First-principles data

Q: What does MACE-MPA-0 (machine-learned potential) give for Ir2Ga2Ge [#164] (remark: doubtful: it relaxed to a cell whose proportions differ from the given one's by over 8%)?
A: The lowest zone-centre optic mode frequency (negative when imaginary) is 98.35 cm^-1.

Task: estimate the rev-vdW-DF2 result for carbon dioxide (CO2) [#62] (remark: doubtful: the pseudopotential, basis or grid may have caused an error).
Answer: lowest zone-centre optic mode frequency (negative when imaginary) 86.29 cm^-1

Task: estimate the HSE06 result for Ti2ZnGa3 [Cmmm].
Answer: lowest zone-centre optic mode frequency (negative when imaginary) 130.0 cm^-1

Task: estimate the r²SCAN result for Rh2Pd7 [Fmmm] (remark: doubtful).
Answer: lowest zone-centre optic mode frequency (negative when imaginary) 114.3 cm^-1